Calculations on vanadium at the Al position in corundum (aluminium oxide) (charge -1, spin 3/2, about C3 symmetry, nucleus: O with 3 Al at 1.81 to 1.96 Å and 1 V at 2.08 Å, 2.08 Å from the atom with the most spin, mean of 3 alike) with HSE06 yield a smallest-magnitude principal value of the ¹⁷O hyperfine tensor of -0.15 MHz, a ¹⁷O principal hyperfine coupling constant (middle by magnitude) of 0.74 MHz, a largest-magnitude principal value of the ¹⁷O hyperfine tensor of 2.12 MHz and an A_iso^core(¹⁷O) of 0.24 MHz. With HSE06, we obtain for S on O's site next to a vacancy of Zn in wurtzite ZnO (P63mc) (charge +1, spin 1/2, about C1 symmetry, nucleus: O with 4 Zn at 1.93 to 2.01 Å, 3.7 Å from the atom with the most spin) a smallest-magnitude principal value of the ¹⁷O hyperfine tensor of -3.47 MHz, a ¹⁷O principal hyperfine coupling constant (middle by magnitude) of -3.53 MHz, a largest-magnitude principal value of the ¹⁷O hyperfine tensor of -14.2 MHz and an A_iso^core(¹⁷O) of 2.92 MHz. With HSE06, we obtain for La on Hf's site next to P on Si's site in HfSiO4 (I41/amd) (charge +1, spin 1/2, about C2v symmetry, nucleus: O with 1 Si at 1.62 Å, 1 Hf at 2.20 Å and 1 La at 2.29 Å, 2.64 Å from the atom with the most spin, mean of 2 alike) a smallest-magnitude principal value of the ¹⁷O hyperfine tensor of 9.22 MHz, a ¹⁷O principal hyperfine coupling constant (middle by magnitude) of 9.46 MHz, a largest-magnitude principal value of the ¹⁷O hyperfine tensor of -73.0 MHz and an A_iso^core(¹⁷O) of 23.4 MHz. Calculations on the Al-vacancy pair (Al_Zr–v_O) in HfZrO4 (HZO) (Pc, #7) (polar orthorhombic phase, Hf and Zr in alternate (001) planes, charge 0, spin 1/2, on the O site with 2 Hf and 2 Zr at a mean 2.19 Å, about C1 symmetry, nucleus: O with 2 Hf at 2.11 to 2.19 Å and 2 Zr at 2.19 to 2.36 Å, 4.11 Å from the atom with the most spin) with HSE06 yield a smallest-magnitude principal value of the ¹⁷O hyperfine tensor of -4.82 MHz, a ¹⁷O principal hyperfine coupling constant (middle by magnitude) of -4.97 MHz, a largest-magnitude principal value of the ¹⁷O hyperfine tensor of -13.4 MHz and an A_iso^core(¹⁷O) of 1.55 MHz. Calculations on Hf at the Mg position (Hf_Mg) in B1 magnesia (charge 0, spin 1, about C2h symmetry, nucleus: O with 5 Mg at 2.02 to 2.18 Å and 1 Hf at 2.22 Å, 2.22 Å from the atom with the most spin, mean of 2 alike) with HSE06 yield a smallest-magnitude principal value of the ¹⁷O hyperfine tensor of -4.89 MHz, a ¹⁷O principal hyperfine coupling constant (middle by magnitude) of -10.7 MHz, a largest-magnitude principal value of the ¹⁷O hyperfine tensor of -13.9 MHz and an A_iso^core(¹⁷O) of 2.44 MHz. With HSE06, we obtain for the Sn-Sn pair (Sn_Si–Sn_Si) in low quartz (silicon dioxide) (charge -1, spin 1/2, about C1 symmetry, nucleus: O with 1 Si at 1.60 Å and 1 Sn at 1.97 Å, 3.86 Å from the atom with the most spin) (remark: a lower, rearranged state exists) a smallest-magnitude principal value of the ¹⁷O hyperfine tensor of -60.7 MHz, a ¹⁷O principal hyperfine coupling constant (middle by magnitude) of -60.7 MHz, a largest-magnitude principal value of the ¹⁷O hyperfine tensor of -105 MHz and an A_iso^core(¹⁷O) of 11.1 MHz. With HSE06, we obtain for Ge on C's site next to O on C's site in C (Fd-3m) (charge -1, spin 1/2, about C1 symmetry, nucleus: O with 1 C at 1.31 Å and 1 Ge at 1.71 Å, part of the defect, 1.88 Å from the atom with the most spin) a smallest-magnitude principal value of the ¹⁷O hyperfine tensor of -202 MHz, a ¹⁷O principal hyperfine coupling constant (middle by magnitude) of -203 MHz, a largest-magnitude principal value of the ¹⁷O hyperfine tensor of -239 MHz and an A_iso^core(¹⁷O) of 5.84 MHz. Calculations on Co at the Zr position (Co_Zr) in monoclinic zirconium oxide (P21/c, #14) (charge +2, spin 5/2, about C1 symmetry, nucleus: O with 1 Co at 1.73 Å and 2 Zr at 2.26 Å, 1.73 Å from the atom with the most spin) with HSE06 (remark: a lower, rearranged state exists; the ground state is unsure) yield a smallest-magnitude principal value of the ¹⁷O hyperfine tensor of 1.25 MHz, a ¹⁷O principal hyperfine coupling constant (middle by magnitude) of -6.25 MHz, a largest-magnitude principal value of the ¹⁷O hyperfine tensor of -23.0 MHz and an A_iso^core(¹⁷O) of 9.77 MHz. With HSE06, we obtain for the As-F pair (As_Ge–F_O) in rutile germanium oxide (P42/mnm, #136) (charge +1, spin 1/2, about Cs symmetry, nucleus: O with 2 Ge at 1.86 to 1.93 Å and 1 As at 1.90 Å, 1.9 Å from the atom with the most spin) (remark: this charge is never the stable one) a smallest-magnitude principal value of the ¹⁷O hyperfine tensor of -75.0 MHz, a ¹⁷O principal hyperfine coupling constant (middle by magnitude) of -75.4 MHz, a largest-magnitude principal value of the ¹⁷O hyperfine tensor of -134 MHz and an A_iso^core(¹⁷O) of 14.9 MHz. Calculations on Bi at the La position (Bi_La) in A-lanthanum(III) oxide (charge +1, spin 1/2, about C3v symmetry, nucleus: O with 1 Bi at 2.14 Å and 3 La at 2.42 to 2.43 Å, 2.75 Å from the atom with the most spin) with HSE06 (remark: this charge is never the stable one) yield a smallest-magnitude principal value of the ¹⁷O hyperfine tensor of 3.86 MHz, a ¹⁷O principal hyperfine coupling constant (middle by magnitude) of 6.19 MHz, a largest-magnitude principal value of the ¹⁷O hyperfine tensor of 6.19 MHz and an A_iso^core(¹⁷O) of -0.25 MHz. Calculations on the Y-H pair (Y_Ti–H_i) in anatase (titania) (charge +1, spin 1/2, about Cs symmetry, nucleus: O with 2 Ti at 2.13 Å and 1 Y at 2.34 Å, with the most spin) with HSE06 (remark: a lower, rearranged state exists) yield a smallest-magnitude principal value of the ¹⁷O hyperfine tensor of 80.6 MHz, a ¹⁷O principal hyperfine coupling constant (middle by magnitude) of 83.1 MHz, a largest-magnitude principal value of the ¹⁷O hyperfine tensor of -310 MHz and an A_iso^core(¹⁷O) of 112 MHz. With HSE06, we obtain for the Zn-Zn pair (Zn_Sn–Zn_Sn) in rutile stannic oxide (P42/mnm, #136) (charge -3, spin 1/2, about Cs symmetry, nucleus: O with 1 Sn at 2.10 Å and 2 Zn at 2.15 to 2.21 Å, with the most spin) a smallest-magnitude principal value of the ¹⁷O hyperfine tensor of 85.9 MHz, a ¹⁷O principal hyperfine coupling constant (middle by magnitude) of 89.1 MHz, a largest-magnitude principal value of the ¹⁷O hyperfine tensor of -319 MHz and an A_iso^core(¹⁷O) of 117 MHz.